Computed values

Calculations on a neutral vanadium antisite on the ruthenium site in VRuAg2 (space group P4/nmm, #129) (vs. pure elements, 32 atoms/cell) with DFT (PBEsol) yield a ΔE_f of 0.62 eV.